Computed values

Formula; System; Functional; Remark; Result
missing As atom with added N near the Al2O3-on-As-terminated-GaAs(001) interface; 0.7 Å into the GaAs from interface 1, the upper As-terminated (001) face of GaAs against Al2O3; r2SCAN meta-GGA; "one site in one model; includes a wider rearrangement of the stack; the defect moves or rebonds away from this site; not checked against measurements"; "E_bind(N) (isolated-atom reference, exothermic positive, E_F at midgap of GaAs) 6.53 eV; binding energy relative to an isolated N atom with the Fermi level at the conduction band minimum of GaAs (positive = bound) 6.10 eV"
defect complex of an oxygen vacancy and an added nitrogen atom near the a-HfO2/a-InGaZn4O7 heterointerface; 0.2 Å into the amorphous HfO2 from interface 1; r2SCAN meta-GGA; "one site in one model; the defect moves or rebonds away from this site; a lower structure may be missing; the passivant doesn't stay bonded at the defect; a nearby site is lower; a lower state of another sort isn't counted; includes a wider rearrangement of the stack; not checked against measurements"; "nitrogen binding energy (positive when bound, relative to the free atom) for E_F at the top of the valence band of amorphous InGaZn4O7 4.75 eV; nitrogen binding energy (positive when bound, relative to the free atom) for a midgap Fermi level in amorphous InGaZn4O7 2.77 eV"